At the PBEsol level, Cd₅Mg₃La₂ (Amm2, No. 38) shows a mean distance from Mg to its 5 nearest neighbours of 2.793 Å.
At the r2SCAN level, MgVF5 (C2/c) shows a mean distance from Mg to its 5 nearest neighbours of 1.970 Å.